Simulation summary

formula  space group  functional  density of states N(E) averaged over approximately EF ± 0.4 eV [states/eV per atom]  spin polarization ratio near the Fermi energy [%]  max. atomic spin moment ms [μ_B]
Au1 Co4 Ti1  #216  DFT-LDA  1.354  -58.50  1.253